First-principles data

W2Nb2S7Te (space group Cm), Bi on the Nb site (6-fold site), substituted fraction x = 1/8 by r2SCAN+SOC (remark: doubtful: the cells may differ in a second way, such as a distortion that only some of them made, so their differences needn't come from the stated change) → electronic density of states near the Fermi level (within about 0.4 eV) 0.342 states/eV per atom
Sr2AgPdNi8 intermetallic (space group P-6m2) by DFT-PBEsol → electronic density of states near the Fermi level (within about 0.4 eV) 1.197 states/eV per atom, near-E_F spin polarization -39.31 %, highest spin magnetic moment among all atomic sites 0.504 μ_B
Ge2SiC (space group Pm), neutral native C interstitial, cell size N_atoms = 24 by DFT-HSE06 → electronic density of states near the Fermi level (within about 0.4 eV) 0.049 states/eV per atom
Nb3W4 (space group R3) by r2SCAN+D3(BJ) → electronic density of states near the Fermi level (within about 0.4 eV) 0.576 states/eV per atom
Y5Ir2Pb (space group Fmmm) by r2SCAN+SOC → electronic density of states near the Fermi level (within about 0.4 eV) 0.856 states/eV per atom
strontium copper aluminum nitride (SrCuAlN) (space group P4/nmm) by DFT-PBEsol → electronic density of states near the Fermi level (within about 0.4 eV) 0.267 states/eV per atom
Sr6RhPt intermetallic (space group P-31c) by DFT-HSE06 → electronic density of states near the Fermi level (within about 0.4 eV) 0.523 states/eV per atom
silver gallium bismuth sulfide (Ag3GaBi3S8) (space group R-3m) by DFT-r2SCAN → electronic density of states near the Fermi level (within about 0.4 eV) 0.272 states/eV per atom
manganese nitride (Mn6N) (space group C2/m) by SOGGA → electronic density of states near the Fermi level (within about 0.4 eV) 1.168 states/eV per atom
Mg2AuIn intermetallic (space group P4/mmm), neutral Au vacancy defect, cell size N_atoms = 32 by DFT-PBEsol → electronic density of states near the Fermi level (within about 0.4 eV) 0.351 states/eV per atom
Ba4Se2IBr (space group P2/m), S on the Se site (site 2 of 2), substituted fraction x = 1/8 by r2SCAN+D3(BJ)-ATM → electronic density of states near the Fermi level (within about 0.4 eV) 0.430 states/eV per atom
Ti5GeSi2 (space group Ama2), neutral Ge vacancy defect, cell size N_atoms = 32 by DFT-PBEsol → electronic density of states near the Fermi level (within about 0.4 eV) 0.828 states/eV per atom
strontium copper antimonide (SrCuSb) (space group P4/nmm) by DFT-PBEsol → electronic density of states near the Fermi level (within about 0.4 eV) 0.180 states/eV per atom
Nb4IrPd3Si4 (space group Pm), neutral Pd-on-Nb antisite (site 2 of 4), 24-atom cell by r2SCAN+SOC → electronic density of states near the Fermi level (within about 0.4 eV) 0.493 states/eV per atom
Sr3Ga3Al2 (space group P21/m), neutral Ga vacancy (9-fold site), 32-atom cell by DFT-PBEsol → electronic density of states near the Fermi level (within about 0.4 eV) 0.425 states/eV per atom
Al8Ir4Ru11CoTi8 (space group I4mm) by DFT-r2SCAN → electronic density of states near the Fermi level (within about 0.4 eV) 0.266 states/eV per atom